| compound | system | theory | remark | O 1s XPS binding energy referred to the vacuum level of the surface before adsorption and calibrated to a single measured peak [eV] | O 1s binding energy shift relative to the substrate peak [eV] | initial-state O 1s chemical shift referenced to the substrate signal [eV] | final-state component of the O 1s CLS (referenced to the substrate line) [eV] |
|---|---|---|---|---|---|---|---|
| (101)-oriented α-cristobalite SiO2 with a single-silanol surface concentration of 4.9 × 10¹⁴ cm⁻² | surface O atom (bonded to H and Si, and to Al of the adsorbate; donating an H bond to O; 0.1 Å below the adsorbate-free surface's top heavy atom) beside intact adsorbed AlCl3, coverage 0.61 × 10¹⁴ cm⁻² | r²SCAN ΔSCF on r²SCAN+rVV10 geometries | its lab check passed, but had no case like this | 540.01 | 2.04 | 1.82 | 0.22 |